Calculated properties

r²SCAN gives ordered GaAs0.75Sb0.25 (Pmm2) a computed minimum direct band gap of 0.445 eV. Experiment gives GaAs0.75Sb0.25 (alloy, F-43m) a band gap of 1.08 eV (film, 300 K, photoemission).